Simulation summary

When the V$_{\mathrm{Ge}}^{0}$ defect in Cs$_{2}$GeAs$_{2}$ (space group Ibam) (30-atom cell, from the pure elements) is calculated with HSE06 (remark: doubtful: it includes the strain energy of another functional's geometry), the formation energy is 3.9 eV.
When the Te$_{\mathrm{Bi}}^{0}$ defect in LiGeBiTe$_{3}$ (space group P3m1) (24-atom cell, from the pure elements) is calculated with r2SCAN, the formation energy is 1.6 eV.
When the V$_{\mathrm{Pt}}^{0}$ defect (7-fold site) in Al$_{2}$Pt$_{7}$Ca$_{3}$ (space group C2/m) (36-atom cell, from the pure elements) is calculated with HSE06 (remark: doubtful: it includes the strain energy of another functional's geometry), the formation energy is 2.5 eV.
When the V$_{\mathrm{Pd}}^{0}$ defect (site 4 of 7) in Pd$_{13}$Pt$_{3}$ (space group Amm2) (32-atom cell, Pd-rich) is calculated with HSE06 (remark: doubtful: it includes the strain energy of another functional's geometry), the formation energy is 1.4 eV.
When the V$_{\mathrm{Cr}}^{0}$ defect (site 4 of 4) in Cr$_{3}$KS$_{5}$ (space group C2/m) (36-atom cell, from the pure elements) is calculated with PBEsol (remark: not the ground state), the formation energy is 2.5 eV.
When the V$_{\mathrm{Ag}}^{0}$ defect (site 2 of 3) in Sn$_{3}$InAg$_{4}$Ba$_{2}$ (space group P$\bar{4}$m2) (30-atom cell, from the pure elements) is calculated with PBEsol, the formation energy is 0.9 eV.
We ran r²SCAN+SOC on the Ru$_{\mathrm{Ir}}^{0}$ defect in AlIrRuMo$_{5}$ (space group Pmm2) (32-atom cell, from the pure elements) (remark: doubtful: it includes the strain energy of another functional's geometry) and found that its formation energy is 0.7 eV.
When the Cs$_{\mathrm{K}}^{0}$ defect in CuK$_{2}$RbCs$_{2}$Sb$_{2}$ (space group R$\bar{3}$m) (32-atom cell, from the pure elements) is calculated with vdW-DF2 (remark: doubtful: it includes the strain energy of another functional's geometry), the formation energy is 0.4 eV.